Computed values

1. Cu₄Li₃O₈Sn in C2/m: r²SCAN Cu 3d electron count per atom (filled states) 9.2, centre of gravity of the occupied Cu 3d states with respect to the Fermi energy -2.75 eV, Sn 5s electron count per atom (filled states) 0.6, centre of gravity of the occupied Sn 5s states with respect to the Fermi energy -7.48 eV, Sn 5p electron count per atom (filled states) 0.9, centre of gravity of the occupied Sn 5p states with respect to the Fermi energy -5.38 eV
2. Au₅CuGa₂ in Pbam: r²SCAN Ga 4p electron count per atom (filled states) 2.4, centre of gravity of the occupied Ga 4p states with respect to the Fermi energy -4.15 eV
3. ScHf3Pt4 in Pm: r²SCAN Sc 3d electron count per atom (filled states) 1.8, centre of gravity of the occupied Sc 3d states with respect to the Fermi energy -2.59 eV, Hf 5d electron count per atom (filled states) 2.9, centre of gravity of the occupied Hf 5d states with respect to the Fermi energy -2.99 eV, Pt 5d electron count per atom (filled states) 8.9, centre of gravity of the occupied Pt 5d states with respect to the Fermi energy -4.09 eV
4. La₃Mo₂N₆ in I4/mmm: r²SCAN N 2p electron count per atom (filled states) 3.9, centre of gravity of the occupied N 2p states with respect to the Fermi energy -4.16 eV
5. AgI₆InNa₂ in R3: r2SCAN+rVV10 Ag 4d electron count per atom (filled states) 9.9, centre of gravity of the occupied Ag 4d states with respect to the top of the valence band -2.50 eV, In 5s electron count per atom (filled states) 1.1, centre of gravity of the occupied In 5s states with respect to the top of the valence band -5.41 eV, In 5p electron count per atom (filled states) 1.7, I 5p electron count per atom (filled states) 5.4
6. Fe₈SnZr₃ in R3m: r²SCAN Zr 4d electron count per atom (filled states) 3.2, centre of gravity of the occupied Zr 4d states with respect to the Fermi energy -2.27 eV, Fe 3d electron count per atom (filled states) 6.8, centre of gravity of the occupied Fe 3d states with respect to the Fermi energy -2.43 eV, Sn 5s electron count per atom (filled states) 1.4, centre of gravity of the occupied Sn 5s states with respect to the Fermi energy -8.31 eV
7. Se₆V₂W in C2/m: r2SCAN+rVV10 V 3d electron count per atom (filled states) 3.8, centre of gravity of the occupied V 3d states with respect to the Fermi energy -2.30 eV, W 5d electron count per atom (filled states) 4.9, centre of gravity of the occupied W 5d states with respect to the Fermi energy -3.40 eV, Se 4p electron count per atom (filled states) 4.3, centre of gravity of the occupied Se 4p states with respect to the Fermi energy -3.41 eV
8. Fe₆GaLa₁₂ in Im-3: r²SCAN La 5d electron count per atom (filled states) 2.3, centre of gravity of the occupied La 5d states with respect to the Fermi energy -1.41 eV, La 4f electron count per atom (filled states) 0.1, centre of gravity of the occupied La 4f states with respect to the Fermi energy -1.08 eV, Fe 3d electron count per atom (filled states) 6.8, centre of gravity of the occupied Fe 3d states with respect to the Fermi energy -2.25 eV
9. HfWO4 in Cmmm: r2SCAN+U Hf 5d electron count per atom (filled states) 1.6, centre of gravity of the occupied Hf 5d states with respect to the top of the valence band -5.59 eV, W 5d electron count per atom (filled states) 3.5, centre of gravity of the occupied W 5d states with respect to the top of the valence band -4.09 eV, O 2p electron count per atom (filled states) 5.0, centre of gravity of the occupied O 2p states with respect to the top of the valence band -4.68 eV
10. K₂O₈P₂U in P-3: r2SCAN+U P 3p electron count per atom (filled states) 1.0, centre of gravity of the occupied P 3p states with respect to the top of the valence band -6.37 eV, O 2p electron count per atom (filled states) 4.9, centre of gravity of the occupied O 2p states with respect to the top of the valence band -4.09 eV
11. Ta2Fe3Si in P63/mmc: r²SCAN Ta 5d electron count per atom (filled states) 4.1, centre of gravity of the occupied Ta 5d states with respect to the Fermi energy -2.65 eV, Fe 3d electron count per atom (filled states) 6.8, centre of gravity of the occupied Fe 3d states with respect to the Fermi energy -2.79 eV, Si 3p electron count per atom (filled states) 3.2, centre of gravity of the occupied Si 3p states with respect to the Fermi energy -4.45 eV
12. Rb3Na(BO3)2 in P-3m1: r²SCAN Rb 4p electron count per atom (filled states) 6.0, centre of gravity of the occupied Rb 4p states with respect to the top of the valence band -8.94 eV, B 2p electron count per atom (filled states) 1.0, centre of gravity of the occupied B 2p states with respect to the top of the valence band -3.34 eV, O 2p electron count per atom (filled states) 4.9, centre of gravity of the occupied O 2p states with respect to the top of the valence band -1.91 eV
13. Cd4Te3Se in Pmm2: r2SCAN+rVV10 Se 4p electron count per atom (filled states) 5.2, centre of gravity of the occupied Se 4p states with respect to the top of the valence band -2.42 eV
14. C₄H₈B₈N₂ in C2/c: r2SCAN+rVV10 C 2p electron count per atom (filled states) 2.8, centre of gravity of the occupied C 2p states with respect to the top of the valence band -4.29 eV, H 1s electron count per atom (filled states) 0.9, centre of gravity of the occupied H 1s states with respect to the top of the valence band -2.38 eV, B 2p electron count per atom (filled states) 2.1, centre of gravity of the occupied B 2p states with respect to the top of the valence band -2.47 eV
15. AgPt₂Ti₂ in P4/mbm: r²SCAN Ti 3d electron count per atom (filled states) 2.9, centre of gravity of the occupied Ti 3d states with respect to the Fermi energy -2.35 eV, Pt 5d electron count per atom (filled states) 8.9, centre of gravity of the occupied Pt 5d states with respect to the Fermi energy -4.28 eV, Ag 4d electron count per atom (filled states) 9.8, centre of gravity of the occupied Ag 4d states with respect to the Fermi energy -4.75 eV
16. CuNaSc₂Se₄ in Cmcm: r²SCAN Cu 3d electron count per atom (filled states) 9.7, centre of gravity of the occupied Cu 3d states with respect to the top of the valence band -2.33 eV, Sc 3d electron count per atom (filled states) 1.7, Se 4p electron count per atom (filled states) 4.9, centre of gravity of the occupied Se 4p states with respect to the top of the valence band -3.05 eV